DFT results

* stack of MoS2, WS2 and WS2 (bottom to top) in AbA BcB CaC stacking, stacking listed bottom to top, anions in uppercase, layers strained to a common in-plane lattice constant: rev-vdW-DF2 (remark: not checked against measurements) separation of the closest atomic planes of layers 1 and 2 (numbered bottom to top) 3.036 Å, separation of the closest atomic planes of layers 2 and 3 (numbered bottom to top) 3.049 Å
* 5-layer stack of BN in Ab Ca Ac Ca Ab stacking, sites labeled bottom to top, uppercase for anions and lowercase for cations: LDA (remark: not checked against measurements) separation of the closest atomic planes of layers 1 and 2 (numbered bottom to top) 3.224 Å, separation of the closest atomic planes of layers 2 and 3 (numbered bottom to top) 3.248 Å, separation of the closest atomic planes of layers 3 and 4 (numbered bottom to top) 3.248 Å, separation of the closest atomic planes of layers 4 and 5 (numbered bottom to top) 3.224 Å
* AbA BcB CaC AbA BcB CaC AbA BcB-stacked 8-layer WS<sub>2</sub>, sites labeled bottom to top, uppercase for anions and lowercase for cations: rev-vdW-DF2 (remark: not checked against measurements) separation of the closest atomic planes of layers 1 and 2 (numbered bottom to top) 3.051 Å, separation of the closest atomic planes of layers 2 and 3 (numbered bottom to top) 3.050 Å, separation of the closest atomic planes of layers 3 and 4 (numbered bottom to top) 3.050 Å, separation of the closest atomic planes of layers 4 and 5 (numbered bottom to top) 3.050 Å, separation of the closest atomic planes of layers 5 and 6 (numbered bottom to top) 3.050 Å, separation of the closest atomic planes of layers 6 and 7 (numbered bottom to top) 3.050 Å
* a 3-layer stack of MoS2 in AbA CaC AbA stacking, sites lettered from the bottom, anions in capitals: r2SCAN+rVV10 separation of the closest atomic planes of layers 1 and 2 (numbered bottom to top) 3.105 Å, separation of the closest atomic planes of layers 2 and 3 (numbered bottom to top) 3.105 Å
* 5-layer stack of WSe2 in AbA BcB CaC BcB AbA stacking, sites labeled bottom to top, uppercase for anions and lowercase for cations: rev-vdW-DF2 (remark: not checked against measurements) separation of the closest atomic planes of layers 1 and 2 (numbered bottom to top) 3.184 Å, separation of the closest atomic planes of layers 2 and 3 (numbered bottom to top) 3.184 Å, separation of the closest atomic planes of layers 3 and 4 (numbered bottom to top) 3.184 Å, separation of the closest atomic planes of layers 4 and 5 (numbered bottom to top) 3.184 Å
* stack of MoSe2, WSe2 and WSe2 (bottom to top) in AbA BcB CbC stacking, stacking listed bottom to top, anions in uppercase, layers strained to a common in-plane lattice constant: optB86b-vdW (remark: not checked against measurements) separation of the closest atomic planes of layers 1 and 2 (numbered bottom to top) 3.185 Å, separation of the closest atomic planes of layers 2 and 3 (numbered bottom to top) 3.187 Å
* 3-layer GaSe with AbbA BccB CaaC stacking, sites labeled bottom to top, uppercase for anions and lowercase for cations: LDA (remark: not checked against measurements) separation of the closest atomic planes of layers 1 and 2 (numbered bottom to top) 3.097 Å, separation of the closest atomic planes of layers 2 and 3 (numbered bottom to top) 3.097 Å
* 6L MoSe<sub>2</sub> (AbA/BcB/AbA/BcB/AbA/BcB), sites labeled bottom to top, uppercase for anions and lowercase for cations: optB86b-vdW (remark: not checked against measurements) separation of the closest atomic planes of layers 1 and 2 (numbered bottom to top) 3.166 Å, separation of the closest atomic planes of layers 2 and 3 (numbered bottom to top) 3.167 Å, separation of the closest atomic planes of layers 3 and 4 (numbered bottom to top) 3.168 Å, separation of the closest atomic planes of layers 4 and 5 (numbered bottom to top) 3.167 Å, separation of the closest atomic planes of layers 5 and 6 (numbered bottom to top) 3.167 Å
* 4-layer stack of InSe in AbbA BaaB AccA CaaC stacking, sites labeled bottom to top, uppercase for anions and lowercase for cations: rev-vdW-DF2 (remark: not checked against measurements) separation of the closest atomic planes of layers 1 and 2 (numbered bottom to top) 3.078 Å, separation of the closest atomic planes of layers 2 and 3 (numbered bottom to top) 3.004 Å, separation of the closest atomic planes of layers 3 and 4 (numbered bottom to top) 3.078 Å